Relaxed structures from a DFT study of these cases:
- H2O adsorbed on a full inhibitor layer of 1-octanethiol (bound by OctSH + OH* → C8H17S* + H2O; 4.2 per nm²) on amorphous HfO2 with 6.7 OH per nm²
- the reaction C8H17S* + H2O → OctSH + OH* at a full inhibitor layer of 1-octanethiol (bound by OctSH + OH* → C8H17S* + H2O; 4.2 per nm²) on amorphous HfO2 with 6.7 OH per nm²

They can include metastable forms and reference structures, such as a clean host or a free molecule. Learned potentials proposed many of the starting structures, and made any amorphous part.

A slab (C40H94Hf28O58S5), relaxed in r2SCAN+rVV10 with the first 49 atoms held:
225
Lattice="11.0452 0 0 -0.3012 10.8186 0 0 0 37.5" pbc="T T F"
H 3.936 6.808 6
O 4.147 7.473 6.655
H 0.503 1.544 7.021
H 2.618 3.776 7.005
O 1.034 0.885 7.479
O 1.971 3.436 7.627
H 6.892 8.544 7.691
O 1.544 9.102 7.87
O 9.528 8.735 8.066
Hf 3.057 7.979 8.209
H 4.377 10.627 8.22
O 2.018 6.307 8.3
O 4.565 9.685 8.312
O 6.901 8.257 8.61
Hf -0.088 9.996 8.559
O 10.165 4.413 8.75
Hf 2.333 1.742 8.914
O 4.261 1.958 8.916
Hf 1.026 4.792 8.981
H 6.879 6.044 8.958
O 9.872 0.572 9.287
O 6.962 5.309 9.578
O 7.571 2.533 9.751
Hf 8.725 8.243 9.782
O 1.72 0.124 9.932
Hf 5.617 9.168 10.042
O 1.548 3.061 10.13
Hf 8.717 4.309 10.109
O 3.958 7.954 10.117
Hf 5.618 2.347 10.356
O 9.403 6.454 10.39
O 10.53 9.066 10.431
O 5.564 0.263 10.567
Hf 8.797 1.012 10.78
O 7.66 9.826 10.836
O 0.983 5.385 10.872
O 5.046 4.194 10.951
O 6.887 7.56 10.973
O 9.74 2.813 11.216
Hf 6.206 5.764 11.69
O 1.466 8.172 11.661
Hf 0.733 10.249 11.7
Hf -0.152 6.857 11.828
Hf 0.517 3.438 11.92
O 7.726 4.499 11.956
O 4.279 2.079 12.061
O 6.846 1.814 12.203
Hf 3.387 7.977 12.179
O 5.192 9.052 12.168
O 9.957 0.169 12.264
O 0.983 1.476 12.33
O 4.175 6.11 12.33
O 10.289 5.018 12.583
O 2.816 10.177 12.555
Hf 5.136 0.296 12.662
Hf 4.022 4.014 12.726
Hf 7.374 8.695 12.742
O 9.394 8.085 12.76
O 2.108 3.855 13.185
O 6.735 6.87 13.468
O 6.669 10.453 13.499
Hf 7.451 3.123 13.619
O 5.717 4.22 13.673
O 0.444 9.892 13.707
O 0.373 6.843 13.887
Hf 10.808 1.069 13.991
O 8.872 1.751 14.249
O -0.047 3.147 14.241
O 2.99 8.081 14.22
O 4.405 0.207 14.59
Hf 10.227 5.125 14.569
Hf 10.154 8.592 14.723
Hf 2.235 10.089 14.742
O 8.259 4.71 14.811
O 7.947 8.747 14.816
O 1.614 1.195 15.047
H 5.704 4.961 15.028
Hf 7.945 0.137 15.126
O 6.574 1.879 15.091
O 3.17 5.148 15.135
Hf 1.871 3.356 15.225
Hf 7.47 6.667 15.365
Hf 1.893 6.807 15.371
O 9.643 10.521 15.372
O 9.475 6.815 15.584
O 3.876 2.872 15.668
O 0.734 5.044 15.82
O 0.905 8.58 15.83
O 5.828 5.444 15.918
Hf 5.02 1.338 16.192
O 6.401 10.77 16.74
Hf 4.16 4.82 16.967
H 6.323 9.867 17.135
S 3.295 10.144 17.127
O 2.897 6.585 17.152
H 9.345 8.42 17.471
S 6.973 7.764 17.61
H 7.782 2.354 17.7
S 2.246 3.241 17.803
H 3.149 7.196 17.862
H 1.109 10.14 18.082
S 5.445 2.743 18.293
C 8.606 8.312 18.27
C 2.09 10.41 18.481
C 7.248 2.583 18.627
H 0.15 4.066 18.642
H 2.397 0.659 18.71
H 8.46 9.3 18.717
H 9.112 6.317 18.858
H 7.601 3.553 18.984
C 1.159 4.009 19.056
H 1.521 5.023 19.241
S 4.404 5.903 19.237
H 0.191 7.498 19.17
H 7.112 0.545 19.295
H 9.559 1.109 19.338
H 6.751 5.448 19.329
C 9.089 7.316 19.312
H 2.349 8.51 19.464
H 4.583 9.601 19.487
C 7.458 1.508 19.686
C 2.447 9.576 19.698
C 10.45 7.614 19.927
H 0.892 2.139 20.073
C 6 5.709 20.075
H 8.342 7.265 20.11
C 8.9 1.394 20.17
H 3.336 2.828 20.249
C 1.209 3.158 20.321
H 10.495 8.659 20.263
C 3.837 9.832 20.259
H 6.256 6.717 20.414
H 4.255 0.079 20.496
H 6.814 1.736 20.543
H 9.248 2.378 20.511
H 1.696 9.782 20.472
H 10.566 5.646 20.785
H 5.759 3.745 20.913
C 2.581 3.123 20.987
H 0.463 3.545 21.027
H 1.821 6.597 21.006
H 8.472 10.206 20.958
H 0.131 0.126 21.147
H 8.171 4.497 21.087
C 10.712 6.685 21.11
C 6.039 4.749 21.243
H 3.952 7.923 21.218
H 6.246 8.935 21.201
C 9.045 0.391 21.313
H 2.858 4.136 21.298
C 4.12 8.974 21.482
C 1.041 6.827 21.744
H 2.384 1.16 21.844
C 10.439 0.359 21.926
C 7.432 4.744 21.861
H 9.942 6.862 21.874
H 5.297 5.043 21.994
H 1.202 7.873 22.033
C 5.533 9.134 22.014
H 8.315 0.635 22.096
H 4.773 1.842 22.091
C 2.65 2.172 22.174
H 7.685 5.76 22.193
H 10.695 1.363 22.288
H 3.401 9.209 22.279
H 5.703 10.178 22.311
H 7.316 2.77 22.701
H 1.071 4.889 22.694
H 10.077 9.168 22.705
C 4.023 2.141 22.836
H 9.71 3.524 22.788
H 3.369 5.835 22.837
H 1.895 2.453 22.92
H 5.672 7.171 22.88
H 7.955 8.193 22.894
C 7.59 3.782 23.025
C 1.234 5.939 22.968
H 1.375 10.015 22.979
H 4.298 3.156 23.146
C 10.281 10.183 23.072
C 5.834 8.213 23.187
C 9.001 3.771 23.591
C 2.614 6.086 23.592
H 3.877 0.183 23.729
H 0.463 6.17 23.715
C 7.25 8.371 23.716
C 0.605 10.213 23.734
H 6.876 4.044 23.816
H 2.786 7.139 23.844
H 9.512 10.387 23.827
H 9.269 4.783 23.922
H 6.248 0.977 23.975
C 4.112 1.209 24.039
H 5.115 8.4 23.994
H 7.403 9.413 24.02
H 1.107 0.406 24.103
H 8.921 1.783 24.407
H 0.255 2.551 24.477
H 0.572 8.195 24.523
H 2.624 4.167 24.605
H 7.427 6.397 24.595
C 5.478 1.232 24.714
C 9.187 2.794 24.742
H 3.342 1.486 24.773
C 2.807 5.222 24.83
C 7.572 7.444 24.878
C 0.74 9.216 24.874
H 5.702 2.256 25.035
H 3.821 5.308 25.228
H 8.607 7.559 25.211
C 10.606 2.785 25.293
H 1.733 9.255 25.327
H 8.482 3.039 25.548
H 10.871 3.794 25.629
H 2.112 5.513 25.621
H 5.091 10.073 25.601
H 6.921 7.647 25.733
H 0.008 9.417 25.661
C 5.58 0.288 25.903
H 10.523 0.782 26.109
H 6.571 0.326 26.361
C 10.793 1.791 26.429
H 4.848 0.545 26.672
H 0.781 1.763 26.78
H 10.157 2.046 27.281

A slab (C40H96Hf28O59S5), relaxed in r2SCAN+rVV10 with the first 49 atoms held:
228
Lattice="11.0452 0 0 -0.3012 10.8186 0 0 0 37.5" pbc="T T F"
H 3.936 6.808 6
O 4.147 7.473 6.655
H 0.503 1.544 7.021
H 2.618 3.776 7.005
O 1.034 0.885 7.479
O 1.971 3.436 7.627
H 6.892 8.544 7.691
O 1.544 9.102 7.87
O 9.528 8.735 8.066
Hf 3.057 7.979 8.209
H 4.377 10.627 8.22
O 2.018 6.307 8.3
O 4.565 9.685 8.312
O 6.901 8.257 8.61
Hf -0.088 9.996 8.559
O 10.165 4.413 8.75
Hf 2.333 1.742 8.914
O 4.261 1.958 8.916
Hf 1.026 4.792 8.981
H 6.879 6.044 8.958
O 9.872 0.572 9.287
O 6.962 5.309 9.578
O 7.571 2.533 9.751
Hf 8.725 8.243 9.782
O 1.72 0.124 9.932
Hf 5.617 9.168 10.042
O 1.548 3.061 10.13
Hf 8.717 4.309 10.109
O 3.958 7.954 10.117
Hf 5.618 2.347 10.356
O 9.403 6.454 10.39
O 10.53 9.066 10.431
O 5.564 0.263 10.567
Hf 8.797 1.012 10.78
O 7.66 9.826 10.836
O 0.983 5.385 10.872
O 5.046 4.194 10.951
O 6.887 7.56 10.973
O 9.74 2.813 11.216
Hf 6.206 5.764 11.69
O 1.466 8.172 11.661
Hf 0.733 10.249 11.7
Hf -0.152 6.857 11.828
Hf 0.517 3.438 11.92
O 7.726 4.499 11.956
O 4.279 2.079 12.061
O 6.846 1.814 12.203
Hf 3.387 7.977 12.179
O 5.192 9.052 12.168
O 9.966 0.173 12.26
O 0.993 1.481 12.334
O 4.18 6.115 12.343
O 10.289 5.02 12.588
O 2.813 10.162 12.578
Hf 5.154 0.301 12.669
Hf 4.025 4.008 12.726
O 9.404 8.096 12.74
Hf 7.378 8.694 12.743
O 2.109 3.866 13.197
O 6.774 6.854 13.45
O 6.669 10.459 13.493
Hf 7.456 3.131 13.62
O 5.71 4.201 13.682
O 0.444 9.895 13.706
O 0.365 6.853 13.894
Hf 10.808 1.072 13.991
O 8.872 1.745 14.239
O -0.048 3.147 14.252
O 3.042 8.048 14.251
O 4.406 0.201 14.6
Hf 10.183 5.136 14.572
Hf 10.136 8.592 14.71
Hf 2.222 10.111 14.748
O 8.237 4.704 14.807
O 7.984 8.791 14.785
H 4.623 7.872 14.978
Hf 7.961 0.13 15.123
O 1.624 1.192 15.054
O 6.569 1.877 15.08
H 5.793 4.805 15.125
Hf 1.861 3.368 15.231
O 3.169 5.158 15.17
Hf 7.369 6.719 15.415
Hf 1.854 6.793 15.394
O 9.663 10.535 15.383
O 9.415 6.83 15.548
O 5.434 7.979 15.53
O 3.864 2.863 15.683
O 0.707 5.053 15.824
O 0.917 8.586 15.825
O 5.901 5.278 16.016
Hf 5.036 1.345 16.192
H 5.132 8.353 16.374
O 6.758 0.002 16.773
Hf 4.157 4.8 16.992
S 3.337 10.115 17.129
O 2.862 6.569 17.182
H 6.503 9.974 17.275
H 9.715 7.997 17.61
H 7.743 2.362 17.714
S 7.288 7.847 17.745
S 2.229 3.233 17.822
H 3.046 7.169 17.92
H 1.176 10.073 18.131
S 5.404 2.707 18.33
C 8.973 8.167 18.394
C 2.161 10.35 18.516
C 7.215 2.581 18.646
H 2.463 0.6 18.745
H 0.157 4.083 18.704
H 9.022 9.223 18.681
H 7.551 3.557 19
C 1.175 4.017 19.095
S 4.509 5.978 19.188
H 7.113 0.542 19.32
H 9.554 1.129 19.309
H 1.55 5.026 19.271
H 6.835 5.454 19.318
H 9.136 6.229 19.285
H 0.366 7.229 19.417
H 2.44 8.453 19.506
H 4.677 9.538 19.513
C 9.264 7.275 19.588
C 7.457 1.509 19.701
C 2.54 9.521 19.73
H 0.926 2.148 20.116
C 6.082 5.733 20.056
C 8.91 1.404 20.156
C 10.653 7.462 20.177
H 3.373 2.847 20.262
C 3.932 9.78 20.281
C 1.245 3.167 20.361
H 6.364 6.731 20.401
H 8.512 7.458 20.364
H 10.805 8.514 20.449
H 4.353 0.03 20.507
H 9.259 2.387 20.499
H 1.796 9.73 20.51
H 6.83 1.732 20.572
H 5.78 3.77 20.887
H 8.5 10.209 20.926
C 2.625 3.132 21.009
H 0.16 0.102 21.102
H 0.509 3.552 21.078
H 8.203 4.47 21.098
H 10.638 5.539 21.131
C 6.076 4.768 21.222
H 1.956 6.389 21.248
H 6.338 8.909 21.249
C 9.078 0.39 21.286
H 2.901 4.143 21.33
H 4.045 7.881 21.259
C 10.859 6.579 21.402
C 4.21 8.934 21.514
H 2.444 1.159 21.842
C 10.477 0.352 21.886
C 7.459 4.734 21.862
H 5.328 5.077 21.96
C 1.207 6.663 22.004
H 8.358 0.627 22.082
H 4.829 1.846 22.11
C 5.618 9.102 22.056
H 10.748 1.356 22.235
C 2.703 2.168 22.185
H 7.729 5.746 22.194
H 10.116 6.845 22.166
H 1.425 7.704 22.272
H 3.484 9.175 22.303
H 5.778 10.146 22.358
H 7.296 2.765 22.711
H 10.086 9.172 22.687
H 9.7 3.465 22.79
C 4.073 2.135 22.852
H 1.945 2.433 22.935
H 5.758 7.137 22.917
H 1.404 9.978 22.924
C 7.59 3.772 23.03
H 1.195 4.732 22.962
H 8.035 8.176 22.955
C 10.315 10.185 23.04
H 3.518 5.641 23.103
H 4.344 3.148 23.175
C 1.382 5.779 23.232
C 5.913 8.178 23.23
C 9.002 3.735 23.594
H 3.919 0.168 23.72
C 0.647 10.192 23.688
H 6.881 4.053 23.82
C 7.323 8.34 23.773
H 9.558 10.413 23.801
H 9.295 4.743 23.914
C 2.765 5.898 23.858
H 6.287 0.947 24.004
C 4.152 1.19 24.046
H 0.619 6.031 23.98
H 5.184 8.359 24.031
H 1.172 0.38 24.053
H 2.952 6.946 24.12
H 7.468 9.379 24.091
H 8.876 1.758 24.433
H 0.232 2.464 24.439
H 0.579 8.176 24.481
H 7.504 6.356 24.627
C 5.51 1.201 24.735
H 3.375 1.458 24.775
C 9.179 2.764 24.752
H 2.742 3.968 24.848
C 0.775 9.193 24.827
C 7.641 7.399 24.925
H 5.736 2.22 25.068
C 2.941 5.017 25.086
C 10.61 2.719 25.271
H 8.672 7.516 25.268
H 1.776 9.21 25.265
H 3.955 5.081 25.488
H 8.499 3.038 25.569
H 10.909 3.722 25.596
H 0.061 9.412 25.625
H 5.085 10.037 25.603
H 6.981 7.587 25.777
C 5.591 0.245 25.916
H 2.249 5.309 25.88
H 10.495 0.722 26.096
H 6.58 0.261 26.38
C 10.801 1.724 26.405
H 4.858 0.507 26.684
H 0.798 1.669 26.726
H 10.198 1.998 27.274

A slab (C40H96Hf28O59S5), relaxed in r2SCAN+rVV10 with the first 49 atoms held:
228
Lattice="11.0452 0 0 -0.3012 10.8186 0 0 0 37.5" pbc="T T F"
H 3.936 6.808 6
O 4.147 7.473 6.655
H 0.503 1.544 7.021
H 2.618 3.776 7.005
O 1.034 0.885 7.479
O 1.971 3.436 7.627
H 6.892 8.544 7.691
O 1.544 9.102 7.87
O 9.528 8.735 8.066
Hf 3.057 7.979 8.209
H 4.377 10.627 8.22
O 2.018 6.307 8.3
O 4.565 9.685 8.312
O 6.901 8.257 8.61
Hf -0.088 9.996 8.559
O 10.165 4.413 8.75
Hf 2.333 1.742 8.914
O 4.261 1.958 8.916
Hf 1.026 4.792 8.981
H 6.879 6.044 8.958
O 9.872 0.572 9.287
O 6.962 5.309 9.578
O 7.571 2.533 9.751
Hf 8.725 8.243 9.782
O 1.72 0.124 9.932
Hf 5.617 9.168 10.042
O 1.548 3.061 10.13
Hf 8.717 4.309 10.109
O 3.958 7.954 10.117
Hf 5.618 2.347 10.356
O 9.403 6.454 10.39
O 10.53 9.066 10.431
O 5.564 0.263 10.567
Hf 8.797 1.012 10.78
O 7.66 9.826 10.836
O 0.983 5.385 10.872
O 5.046 4.194 10.951
O 6.887 7.56 10.973
O 9.74 2.813 11.216
Hf 6.206 5.764 11.69
O 1.466 8.172 11.661
Hf 0.733 10.249 11.7
Hf -0.152 6.857 11.828
Hf 0.517 3.438 11.92
O 7.726 4.499 11.956
O 4.279 2.079 12.061
O 6.846 1.814 12.203
Hf 3.387 7.977 12.179
O 5.192 9.052 12.168
O 9.965 0.173 12.258
O 0.991 1.483 12.336
O 4.175 6.123 12.333
O 10.286 5.02 12.589
O 2.806 10.165 12.578
Hf 5.143 0.302 12.662
Hf 4.041 4.017 12.737
O 9.401 8.1 12.743
Hf 7.373 8.698 12.746
O 2.11 3.881 13.208
O 6.778 6.856 13.458
O 6.654 10.464 13.5
Hf 7.426 3.15 13.604
O 5.729 4.235 13.636
O 0.436 9.897 13.707
O 0.362 6.853 13.895
Hf 10.794 1.073 13.987
O 8.862 1.747 14.232
O -0.05 3.144 14.246
O 3.053 8.061 14.259
O 4.404 0.197 14.597
Hf 10.193 5.127 14.57
Hf 10.119 8.593 14.709
Hf 2.215 10.107 14.746
O 8.247 4.679 14.849
O 7.956 8.79 14.786
H 4.569 7.741 15.018
Hf 7.953 0.142 15.122
O 1.616 1.198 15.059
O 6.567 1.914 15.107
Hf 1.874 3.352 15.216
O 3.216 5.208 15.169
Hf 7.367 6.665 15.413
Hf 1.85 6.798 15.393
O 9.652 10.534 15.38
O 9.404 6.821 15.537
O 3.871 2.873 15.635
O 5.303 7.607 15.673
O 0.725 5.044 15.806
O 0.911 8.59 15.818
Hf 5.021 1.344 16.184
H 6.661 4.326 16.284
O 6.163 5.152 16.372
H 5.08 8.146 16.451
O 6.732 0.004 16.755
Hf 4.177 4.845 16.962
S 3.334 10.107 17.123
O 2.787 6.55 17.209
H 6.496 9.961 17.241
H 9.727 8.124 17.565
H 7.738 2.333 17.708
S 7.301 7.936 17.708
S 2.293 3.265 17.806
H 2.954 7.143 17.956
H 1.176 10.059 18.135
S 5.394 2.695 18.328
C 8.982 8.262 18.354
C 2.16 10.35 18.511
C 7.208 2.564 18.638
H 2.455 0.603 18.725
H 0.213 4.104 18.667
H 9.024 9.31 18.669
H 7.546 3.543 18.985
C 1.225 4.04 19.073
H 6.818 5.488 19.233
S 4.488 6.005 19.181
H 9.161 6.301 19.192
H 7.125 0.528 19.32
H 9.561 1.145 19.303
H 1.596 5.051 19.251
H 0.388 7.293 19.351
C 9.287 7.34 19.522
H 2.458 8.47 19.526
H 4.688 9.571 19.501
C 7.46 1.499 19.698
C 2.553 9.542 19.734
C 6.092 5.775 19.995
H 0.965 2.171 20.093
C 10.675 7.518 20.113
C 8.915 1.412 20.151
H 3.41 2.869 20.247
C 1.284 3.191 20.337
H 6.387 6.774 20.323
H 8.535 7.498 20.303
C 3.947 9.812 20.274
H -0.218 8.567 20.397
H 4.364 0.063 20.496
H 9.251 2.4 20.493
H 1.813 9.757 20.516
H 6.83 1.72 20.567
H 5.817 3.816 20.846
H 8.531 10.217 20.922
C 2.661 3.159 20.991
H 0.543 3.578 21.049
H 8.243 4.53 21.021
H 10.666 5.584 21.047
H 0.184 0.141 21.083
C 6.115 4.818 21.169
H 1.979 6.441 21.186
H 6.362 8.947 21.229
C 9.099 0.401 21.281
H 2.937 4.172 21.304
C -0.165 6.622 21.329
H 4.071 7.916 21.255
C 4.235 8.97 21.508
H 2.482 1.191 21.837
C 7.505 4.791 21.792
C 10.503 0.379 21.872
H 5.376 5.129 21.916
C 1.225 6.71 21.938
C 5.647 9.14 22.041
H 8.381 0.63 22.08
H 4.867 1.885 22.079
H 7.774 5.804 22.12
H 10.132 6.878 22.093
H 10.763 1.385 22.223
C 2.743 2.203 22.172
H 1.437 7.751 22.21
H 3.515 9.211 22.301
H 5.808 10.183 22.342
H 7.356 2.821 22.642
H 9.759 3.533 22.72
H 10.143 9.195 22.666
C 4.118 2.176 22.828
H 1.989 2.472 22.924
H 1.212 4.779 22.897
H 5.797 7.174 22.898
H 8.071 8.217 22.931
H 1.451 10.023 22.901
C 7.646 3.83 22.96
H 3.536 5.682 23.023
C 10.359 10.21 23.022
H 4.39 3.192 23.141
C 1.403 5.825 23.165
C 5.949 8.215 23.212
C 9.059 3.799 23.524
H 3.982 0.214 23.709
C 0.693 10.233 23.666
H 6.937 4.108 23.751
H 9.347 4.808 23.846
C 2.789 5.943 23.782
C 7.36 8.381 23.75
H 9.603 10.425 23.788
H 0.643 6.079 23.916
H 1.21 0.424 24.027
H 6.35 1.013 23.958
C 4.213 1.239 24.025
H 2.98 6.992 24.038
H 5.223 8.393 24.016
H 7.502 9.422 24.065
H 8.945 1.819 24.358
H 0.294 2.54 24.383
H 0.648 8.218 24.467
H 7.549 6.401 24.611
C 5.58 1.262 24.698
C 9.237 2.827 24.681
H 3.444 1.507 24.762
H 2.774 4.018 24.782
C 0.835 9.239 24.809
C 7.683 7.446 24.906
H 5.802 2.284 25.026
C 2.972 5.068 25.014
C 10.665 2.793 25.209
H 8.714 7.567 25.247
H 1.837 9.268 25.244
H 3.988 5.137 25.411
H 8.55 3.094 25.494
H -0.09 3.799 25.534
H 0.12 9.454 25.607
H 5.19 10.098 25.571
H 2.282 5.363 25.809
H 7.024 7.634 25.757
C 5.684 0.31 25.881
H 10.561 0.797 26.04
H 6.676 0.34 26.336
C 10.856 1.803 26.348
H 4.954 0.564 26.654
H 0.851 1.758 26.676
H 10.244 2.075 27.212

A slab (C40H94Hf28O58S5), relaxed in r2SCAN+rVV10 with the first 49 atoms held:
225
Lattice="11.0452 0 0 -0.3012 10.8186 0 0 0 37.5" pbc="T T F"
H 3.936 6.808 6
O 4.147 7.473 6.655
H 0.503 1.544 7.021
H 2.618 3.776 7.005
O 1.034 0.885 7.479
O 1.971 3.436 7.627
H 6.892 8.544 7.691
O 1.544 9.102 7.87
O 9.528 8.735 8.066
Hf 3.057 7.979 8.209
H 4.377 10.627 8.22
O 2.018 6.307 8.3
O 4.565 9.685 8.312
O 6.901 8.257 8.61
Hf -0.088 9.996 8.559
O 10.165 4.413 8.75
Hf 2.333 1.742 8.914
O 4.261 1.958 8.916
Hf 1.026 4.792 8.981
H 6.879 6.044 8.958
O 9.872 0.572 9.287
O 6.962 5.309 9.578
O 7.571 2.533 9.751
Hf 8.725 8.243 9.782
O 1.72 0.124 9.932
Hf 5.617 9.168 10.042
O 1.548 3.061 10.13
Hf 8.717 4.309 10.109
O 3.958 7.954 10.117
Hf 5.618 2.347 10.356
O 9.403 6.454 10.39
O 10.53 9.066 10.431
O 5.564 0.263 10.567
Hf 8.797 1.012 10.78
O 7.66 9.826 10.836
O 0.983 5.385 10.872
O 5.046 4.194 10.951
O 6.887 7.56 10.973
O 9.74 2.813 11.216
Hf 6.206 5.764 11.69
O 1.466 8.172 11.661
Hf 0.733 10.249 11.7
Hf -0.152 6.857 11.828
Hf 0.517 3.438 11.92
O 7.726 4.499 11.956
O 4.279 2.079 12.061
O 6.846 1.814 12.203
Hf 3.387 7.977 12.179
O 5.192 9.052 12.168
O 9.957 0.169 12.264
O 0.983 1.477 12.33
O 4.175 6.111 12.331
O 10.29 5.018 12.584
O 2.815 10.178 12.554
Hf 5.136 0.296 12.661
Hf 4.022 4.015 12.726
Hf 7.375 8.696 12.742
O 9.394 8.084 12.76
O 2.108 3.854 13.186
O 6.734 6.87 13.468
O 6.67 10.453 13.498
Hf 7.451 3.123 13.619
O 5.717 4.22 13.672
O 0.444 9.891 13.707
O 0.372 6.844 13.889
Hf 10.808 1.068 13.991
O 8.872 1.751 14.248
O -0.047 3.146 14.244
O 2.989 8.082 14.219
O 4.406 0.206 14.589
Hf 10.227 5.126 14.57
Hf 10.154 8.591 14.725
Hf 2.235 10.089 14.742
O 8.26 4.709 14.81
O 7.947 8.748 14.817
O 1.615 1.194 15.045
H 5.704 4.957 15.028
Hf 7.945 0.137 15.125
O 6.575 1.88 15.091
O 3.17 5.148 15.136
Hf 1.871 3.356 15.226
Hf 7.468 6.666 15.365
Hf 1.894 6.808 15.372
O 9.643 10.521 15.371
O 9.473 6.815 15.588
O 3.876 2.872 15.669
O 0.734 5.045 15.822
O 0.904 8.579 15.831
O 5.828 5.442 15.917
Hf 5.021 1.338 16.191
O 6.401 10.771 16.74
Hf 4.161 4.82 16.969
O 2.907 6.591 17.149
H 6.317 9.867 17.131
S 3.295 10.145 17.127
H 9.295 8.499 17.467
S 6.946 7.766 17.602
H 7.787 2.356 17.71
S 2.247 3.24 17.804
H 3.157 7.2 17.861
H 1.105 10.149 18.073
S 5.446 2.745 18.289
C 8.569 8.335 18.268
C 2.085 10.416 18.476
C 7.248 2.584 18.634
H 0.149 4.058 18.641
H 2.395 0.665 18.703
H 9.14 6.337 18.78
H 8.397 9.302 18.751
H 7.597 3.554 18.995
C 1.157 4.004 19.057
H 1.515 5.018 19.244
S 4.396 5.898 19.245
H 0.187 7.539 19.153
H 7.114 0.544 19.294
H 6.745 5.456 19.338
C 9.086 7.317 19.271
H 9.56 1.128 19.367
H 2.337 8.517 19.462
H 4.572 9.607 19.494
C 7.45 1.507 19.693
C 2.435 9.584 19.696
C 10.436 7.633 19.903
H 0.891 2.131 20.072
C 5.992 5.71 20.085
H 8.34 7.213 20.064
C 8.888 1.4 20.193
H 3.333 2.828 20.26
C 1.205 3.151 20.322
H 10.459 8.674 20.251
C 3.823 9.839 20.262
H 6.242 6.718 20.429
H 4.241 0.086 20.5
H 6.795 1.729 20.543
H 9.224 2.383 20.548
H 1.68 9.792 20.466
H 10.563 5.658 20.744
H 5.761 3.74 20.913
C 2.573 3.12 20.994
H 0.454 3.536 21.024
H 1.808 6.617 20.996
H 8.466 10.203 20.961
H 8.169 4.506 21.098
C 10.698 6.695 21.08
H 0.118 0.137 21.173
C 6.035 4.744 21.249
H 3.933 7.93 21.221
H 6.226 8.948 21.215
C 9.029 0.386 21.327
H 2.846 4.134 21.307
C 4.099 8.981 21.486
C 1.02 6.841 21.727
H 2.381 1.155 21.848
H 9.92 6.858 21.838
C 10.419 0.358 21.95
C 7.425 4.744 21.871
H 5.289 5.029 22
H 1.175 7.887 22.021
C 5.509 9.142 22.026
H 8.292 0.618 22.106
H 4.764 1.855 22.123
C 2.638 2.169 22.181
H 7.671 5.759 22.21
H 10.666 1.361 22.321
H 3.376 9.215 22.279
H 5.675 10.184 22.33
H 7.323 2.762 22.697
H 1.044 4.9 22.672
H 10.065 9.161 22.713
H 9.71 3.544 22.806
H 3.341 5.846 22.837
C 4.003 2.147 22.859
H 1.872 2.444 22.92
C 1.204 5.949 22.949
H 5.651 7.173 22.88
H 7.929 8.203 22.91
C 7.585 3.775 23.029
H 1.356 10.016 23.001
C 10.261 10.173 23.088
H 4.267 3.163 23.174
C 5.808 8.213 23.194
C 8.992 3.773 23.606
C 2.579 6.095 23.586
H 3.859 0.186 23.743
H 0.427 6.177 23.691
C 7.221 8.374 23.73
H 6.863 4.025 23.817
H 2.748 7.147 23.841
C 0.584 10.207 23.755
H 9.489 10.367 23.843
H 6.225 1.001 24.01
H 9.246 4.783 23.952
H 5.083 8.393 24
H 7.368 9.415 24.04
H 1.08 0.399 24.128
C 4.086 1.212 24.06
H 8.926 1.773 24.394
H 0.252 2.56 24.505
H 0.561 8.185 24.534
H 2.582 4.174 24.594
H 7.399 6.397 24.601
C 5.447 1.239 24.745
C 9.177 2.783 24.746
H 3.309 1.481 24.788
C 2.762 5.228 24.823
C 7.541 7.442 24.889
C 0.72 9.205 24.891
H 5.658 2.26 25.082
H 3.772 5.314 25.23
H 8.574 7.559 25.226
C 10.59 2.78 25.314
H 1.712 9.249 25.348
H 8.461 3.009 25.547
H 2.059 5.516 25.61
H 5.078 10.066 25.599
H 10.843 3.786 25.665
H 6.887 7.639 25.742
H -0.016 9.398 25.675
C 5.548 0.278 25.921
H 10.505 0.768 26.109
H 6.533 0.322 26.392
C 10.768 1.775 26.442
H 4.802 0.511 26.685
H 0.752 1.746 26.804
H 10.122 2.019 27.289
